Crystal, Symmetry, Functional, Remark, LO phonon frequency at Γ [cm^-1], observed
scheelite-type SrMoO4, -, HSE06+D3, the highest of several in any direction, 952, -
wurtzite CdS, P63mc, DFT (LDA), the highest of several in any direction, 298, "zone-centre LO phonon = 306 cm⁻¹ (wurtzite, A1)"
wurtzite ZnO, P63mc, revPBE, the highest of several in any direction, 509, zone-centre LO phonon = 590 cm⁻¹ (wurtzite)
calcite-type FeBO3, -, HSEsol, the highest of several in any direction, 1408, -
scheelite-type BaWO4, I41/a, DFT-PBEsol, the highest of several in any direction, 886, -
Na2Ti3O7, #11, DFT (LDA), the highest of several in any direction, 958, -
rutile MgF2, -, r2SCAN+D3, the highest of several in any direction, 632, -
Li2ZrF6, #162, DFT-PBE, the highest of several in any direction, 599, -
LiYF4, #88, HSE06+D3, the highest of several in any direction, 598, -
cubic Cs2AgBiBr6, -, DFT-HSE06, the highest of several, 170, -
K2CrO4, #62, HSE06+D3, the highest of several in any direction, 1027, -
2H-SnS2, #164, BLYP, it relaxed far from the starting structure; the highest of several in any direction, 320, -
CoTiO3, #148, r2SCAN+rVV10, the highest of several in any direction; with HSE06's ε∞, 781, -
β-Bi2Mo2O9, -, DFT-r2SCAN, the highest of several in any direction, 925, -
pyrochlore Nd2Zr2O7, -, r2SCANh, the highest of several, 678, -
alpha′-Ga2S3, #9, PBE+D3, the highest of several in any direction, 417, "Ga2S3 (γ, F-43m): zone-centre LO phonon = 10.8 THz (298 K, infrared reflectivity)"
TmPO4, I41/amd, PBE0, the highest of several in any direction, 1211, -
tetragonal BiOBr, #129, r2SCAN+rVV10, the highest of several in any direction, 526, -
monoclinic K3YF6, -, PBE0, the highest of several in any direction, 464, -
wakefieldite (YVO4), -, DFT (LDA), the highest of several in any direction, 974, -
chalcostibite CuSbS2, Pnma, BLYP, the highest of several in any direction, 317, -
perovskite KMgF3, Pm-3m, r2SCAN+rVV10, the highest of several, 580, -
rock salt LaS, -, vdW-DF2, "the same as its TO mode, since it is a metal in this method", 232, -
cubic EuF2, -, r2SCAN+rVV10, "the same as its TO mode, since it is a metal in this method", 195, "zone-centre LO phonon = 347 cm⁻¹ (fluorite, 298 K)"
chalcopyrite CdSiP2, -, r2SCAN+D3, the highest of several in any direction, 512, -
TbPO4, I41/amd, BLYP, the highest of several in any direction, 1112, -
rhombohedral Bi2Te3, -, r2SCAN+D3, the highest of several in any direction, 144, -
LiV3O8, P21/m, RPBE, the highest of several in any direction, 1021, -
rock salt EuTe, #225, DFT-PBE, "the same as its TO mode, since it is a metal in this method", 109, "EuTe (phase not stated): zone-centre LO phonon = 145 cm⁻¹ (1.8 K, resonant Raman scattering)"
Ba2CuTeO6, #12, revPBE+D3, the highest of several in any direction, 646, -
orthorhombic PdSe2, -, r2SCAN+D4, the highest of several in any direction, 251, -
rock-salt YbS, Fm-3m, vdW-DF-cx, "the same as its TO mode, since it is a metal in this method", 240, "zone-centre LO phonon = 276 cm⁻¹ (77 K, IR)"